DFT results

a free-standing (110) film of 8 cation layers cut from polar orthorhombic (Pca21) ZrO2, polar axis c, with 3 × (O added as a peroxide) on each face per 37 Å² cell; r2SCAN+rVV10 (remark: not checked against measurements); specific surface energy (mean of both faces, relative to the crystal and free O2 at 0 K) 2.3 J/m²; excess energy over the bulk monoclinic (P21/c) polymorph and free O2 molecules at 0 K 711.7 meV per cation; bulk energy difference ΔE, parent phase minus monoclinic (P21/c) phase 34.8 meV per cation; E_ads per O bound as peroxide (vs. bare film + O2, negative if favorable) 0.347 eV; absolute difference in E_vac between the top and bottom surfaces 0.00 eV; ionisation potential shift relative to the clean slab (measured from the bulk valence band maximum, averaged over the two faces) 1.98 eV
a free-standing (011) film of 8 cation layers cut from polar orthorhombic (Pca21) HfO2, polar axis c, with 1 × (Cl⁻ added on the positive face and H⁺ added on the negative face) per 37 Å² cell; PBEsol on r2SCAN+rVV10 geometries (remark: not checked against measurements); specific surface energy (mean of both faces, relative to the crystal and free HCl at 0 K) 1.1 J/m²; excess energy over the bulk monoclinic (P21/c) polymorph and free HCl molecules at 0 K 370.9 meV per cation; bulk energy difference ΔE, parent phase minus monoclinic (P21/c) phase 60.0 meV per cation
freestanding (111) film of cubic-phase CeO2 (fluorite, space group Fm-3m) with a thickness of 5 cation layers, with 5 H2O taken up on each face per 51 Å² cell; r2SCAN on r2SCAN+rVV10 geometries (remark: the same calculation in r2SCAN+rVV10 missed its lab check); specific surface energy (mean of both faces, relative to the crystal and free H2O at 0 K) -0.3 J/m²; average adsorption energy E_ads per H2O molecule, referenced to the clean slab (negative if favourable) -0.733 eV
free-standing (110) film of 7 cation layers cut from zinc blende (F-43m) ZnO, indexed on a 4.5 × 4.5 × 4.5 Å cell, bare; one-shot HSE06 on r2SCAN+rVV10 orbitals and geometries (remark: not checked against measurements); specific surface energy (mean of both faces) 1.0 J/m²; E − E_bulk(wurtzite, P63mc) 290.8 meV per cation; energy of the crystal that it was cut from relative to the bulk wurtzite (P63mc) phase 22.6 meV per cation
Al3Ta (I4/mmm, tetragonal), (213)-oriented surface, outer planes as cut: Al/Al/Ta/Al at depths of 0.0/0.4/0.7/1.1 Å, axes: 3.8 × 3.8 × 8.6 Å; optB88-vdW//rev-vdW-DF2 (remark: not checked against measurements); specific surface energy (at mid-range chemical potentials) 1.8 J/m²
substrate-free Hf0.5Zr0.5O2 film with a thickness of 4 cation layers, cut parallel to the (010) plane of the polar Pca21 crystal, polar axis c, Hf and Zr in alternate planes, with 2 H2O taken up on each face per 27 Å² cell; one-shot HSE06 on r2SCAN+rVV10 orbitals and geometries (remark: the same calculation in r2SCAN+rVV10 missed its lab check); specific surface energy (mean of both faces, relative to the crystal and free H2O at 0 K) 0.0 J/m²; average adsorption energy E_ads per H2O molecule, referenced to the clean slab (negative if favourable) -1.526 eV
unsupported (001) thin film of I41/amd anatase TiO2 with a thickness of 6 metal-atom layers, bare; r2SCAN on r2SCAN+rVV10 geometries (remark: not checked against measurements); specific surface energy (mean of both faces) 1.2 J/m²; absolute difference in E_vac between the top and bottom surfaces 0.00 eV
Ta (Im-3m, cubic), (210)-oriented surface, unreconstructed, vicinal to (110); r2SCAN+rVV10 on rescaled PBEsol geometries (remark: not checked against measurements); specific surface energy 3.0 J/m² [expt.: Ta (bcc, Im-3m): mean surface energy = 2.9 J/m² (best value, extrapolated to 0 K)]
(100)-cut slab of B1-MgO (Fm-3m) with 4 cationic layers and vacuum on both sides, bare; one-shot HSE06 on r2SCAN+rVV10 orbitals and geometries (remark: not checked against measurements); specific surface energy (mean of both faces) 1.0 J/m²; energy relative to the bulk rock salt (Fm-3m) phase 268.0 meV per cation
CuAl2 (I4/mcm, tetragonal), (111)-oriented surface, outer planes as cut: Al/Cu2/Al/Al2 at depths of 0.0/0.2/0.4/1.0 Å, axes: 6.0 × 6.0 × 4.9 Å; optB88-vdW//rev-vdW-DF2 (remark: not checked against measurements); specific surface energy (at mid-range chemical potentials) 1.2 J/m²
Ru (P6_3/mmc, hexagonal), (11-28)-oriented surface, unreconstructed, vicinal to (0001); r2SCAN+rVV10 on rescaled PBEsol geometries (remark: not checked against measurements; run without spin, though a magnetic state lies lower); specific surface energy 3.7 J/m²
NiSi2, (110)-oriented surface, fluorite structure, unreconstructed, terrace ending in a whole Si-Ni-Si layer, vicinal to (111), lowest-energy edge termination in PBEsol at midway chemical potentials, whose least coordinated atom is Ni with 6 neighbours, stoichiometric; DFT-PBEsol (remark: not checked against measurements); specific surface energy 1.3 J/m²
Rh2Si (Pnma, orthorhombic), (111)-oriented surface, outer planes as cut: Si/Si/Rh/Rh at depths of 0.0/0.2/0.8/1.0 Å, axes: 5.5 × 3.9 × 7.4 Å; RPBE//rev-vdW-DF2 (remark: not checked against measurements); specific surface energy (at mid-range chemical potentials) 1.9 J/m²
Ni2Si (Pnma, orthorhombic), (111)-oriented surface, outer planes as cut: Ni2/Si/Si/Ni at depths of 0.0/0.2/0.4/1.0 Å, axes: 5.0 × 3.7 × 7.0 Å; optB88-vdW//rev-vdW-DF2 (remark: not checked against measurements); specific surface energy (at mid-range chemical potentials) 2.2 J/m²
WAl5 (P6322), (0001) surface, outer planes as cut: Al2W/Al3/Al2W/Al3 at depths of 0.0/2.2/4.4/6.6 Å; rev-vdW-DF2 (remark: not checked against measurements); specific surface energy (at mid-range chemical potentials) 2.1 J/m²; specific surface energy (Al-poor limit) 2.0 J/m²; specific surface energy (Al-rich limit) 2.2 J/m²
a free-standing (100) film of 2 cation layers cut from θ (C2/m) Al2O3, indexed on a 11.8 × 2.9 × 5.6 Å cell, bare; one-shot HSE06 on r2SCAN+rVV10 orbitals and geometries (remark: not checked against measurements); specific surface energy (mean of both faces) 0.6 J/m²; energy relative to the bulk α (corundum, R-3c) phase 361.2 meV per cation; energy of the crystal that it was cut from relative to the bulk α (corundum, R-3c) phase 45.1 meV per cation
free-standing (01-11) film of 6 cation layers cut from hexagonal (P-3m1) La2O3, indexed on a 3.9 × 3.9 × 6.1 Å cell, 2×1 cell, with 3 × (O replaced by NH) on each face per 55 Å² cell; one-shot HSE06 on r2SCAN+rVV10 orbitals and geometries (remark: not checked against measurements); specific surface energy (mean of both faces, relative to the crystal and free NH3 and H2O at 0 K) 2.0 J/m²; energy relative to the bulk hexagonal (P-3m1) phase and free NH3 and H2O at 0 K 563.7 meV per cation; energy of reaction of the bare film with NH3 to release H2O, per O replaced by NH (exothermic if negative) 1.488 eV
CuAl (C2/m, monoclinic), (111)-oriented surface, outer planes as cut: Al2/Cu/AlCu/Cu at depths of 0.0/0.8/1.1/1.4 Å, axes: 12.1 × 4.1 × 6.9 Å; RPBE//rev-vdW-DF2 (remark: not checked against measurements); specific surface energy (at mid-range chemical potentials) 1.4 J/m²
Pt2Si (I4/mmm, tetragonal), (301)-oriented surface, outer planes as cut: Pt/Si/Pt/Pt at depths of 0.0/0.3/0.6/1.3 Å, axes: 4.0 × 4.0 × 6.0 Å; rev-vdW-DF2 (remark: not checked against measurements); specific surface energy 1.7 J/m²
isolated slab of 4 cation layers cleaved from bulk α-Ga2O3 (corundum, R-3c) along the (0001) plane, indexed on a 5.0 × 5.0 × 13.4 Å cell, bare; LDA on r2SCAN+rVV10 geometries (remark: not checked against measurements); specific surface energy (mean of both faces) 1.3 J/m²; energy relative to the bulk β (C2/m) phase 430.0 meV per cation; energy of the crystal that it was cut from relative to the bulk β (C2/m) phase -6.1 meV per cation; absolute difference in E_vac between the top and bottom surfaces 0.00 eV
NiAl (Pm-3m, cubic), (3 2 -1) free surface, unreconstructed, vicinal to (110); LDA on rescaled PBEsol geometries (remark: not checked against measurements); specific surface energy 2.2 J/m²